First-principles data

Crystal	Space group	Functional	Result
Sc5Ru4In	P4/mmm	DFT-r2SCAN	mean Bader basin volume V_Bader of Sc 10.5 Å³; mean Bader basin volume V_Bader of Ru 23.5 Å³; mean Bader basin volume V_Bader of In 28.5 Å³
Ca2MnP2	Ibam	DFT-r2SCAN	mean Bader basin volume V_Bader of Ca 14.4 Å³; mean Bader basin volume V_Bader of Mn 12.9 Å³; mean Bader basin volume V_Bader of P 34.5 Å³